Calculated properties

compound	case	theory	remark	aa component of the electronic dielectric tensor	relative permittivity at optical frequencies for E ∥ b	cc component of the high-frequency dielectric tensor ε_∞
BaSnO3 (perovskite)	pseudomorphic (001) layer, equibiaxial strain -3%, crystal symmetry I4/mcm, pseudocubic axis convention a ≤ b	PBEsol	the same calculation in PBEsol on the r2SCAN+rVV10 structure missed its lab check	4.78	4.78	4.91
anatase TiO2 with 1 B for Ti and 1 interstitial H in 8 formula units	lowest arrangement found, stress-free, space group P1, the ideal anatase cell's axes a ≤ b	PBEsol	the same calculation in PBEsol on the r2SCAN+rVV10 structure missed its lab check	6.00	6.29	5.53